DFT results

Crystal & Space group & System & Theory & Remark & Result \\
\hline
tetragonal CaY$_{2}$Ru & P4/mmm & (110) surface plane, t$_{film}$ = 7.2 Å & HISS & - & computed bandgap energy 0.0 eV \\
monoclinic TiTaO$_{4}$ & P2$_{1}$/c & - & MACE-MPA-0 (machine-learned potential) & - & volume per atom 11 Å^3/atom \\
SnGe4Se2Te3 & R3m & (11-20) surface, 4.1 Å film & HSE12 & - & valence band maximum below the vacuum level 5.2 eV \\
trigonal TaMo$_{3}$CN$_{3}$ & P3m1 & - & PBEsol & - & density of states N(E) averaged over approximately E$_{F}$ ± 0.4 eV 0.329 states/eV per atom \\
cubic ordered Ti$_{6}$ZnAl$_{0.5}$Ga$_{0.5}$ & Fm$\bar{3}$ & - & AM05 & doubtful: it includes the strain energy of another functional's geometry & excess enthalpy over a mechanical mixture of Pm$\bar{3}$ Ti$_{6}$ZnGa and Pm$\bar{3}$ Ti$_{6}$ZnAl -0.100 meV per atom \\
monoclinic ordered Cd$_{0.6}$Zn$_{0.4}$Se$_{0.2}$Te$_{0.5}$S$_{0.3}$ & Pm & - & MACE-MPA-0 (machine-learned potential) & - & modulus of rigidity (Hill average) 15.90 GPa; VRH Young's modulus 42.29 GPa; largest normal-mode wavenumber at the simulation cell's Brillouin-zone center 265.3 1/cm; excess enthalpy over a mechanical mixture of R3m Cd$_{3}$Zn$_{2}$SeTe$_{4}$ and R3m Cd$_{3}$Zn$_{2}$SeS$_{4}$ 27.64 meV per atom; Hill-averaged Poisson ratio 0.330; v$_{L}$ (polycrystal) 3.476 km/s \\
tetragonal Hf$_{4}$NiAl & P4/mcc & - & PBEsol & - & lowest zone-center optical phonon frequency (negative if imaginary) 65.01 1/cm \\
rhombohedral AlPSe$_{3}$ & R3 & 2D form, 2 monolayers & r²SCAN+D3(BJ) & - & average electron effective mass 0.24 m_e \\